Simulation summary

When In4SbP3 (Cm) is calculated with AM05 (remark: doubtful: it includes the strain energy of another functional's geometry), the energy of mixing from InSb and InP in the P63mc structure is 43.53 meV/atom.